low-density a-InGaZnO4 (ρ = 5.24 g/cm³), Zn atom (bonded to 4 O at 1.87 to 2.10 Å), quenched structure 7, no defects / HSE06 on r2SCAN geometries (remark: such values missed their lab check; a learned potential made the glass) / ⁶⁷Zn quadrupolar coupling constant C_Q -31.5 MHz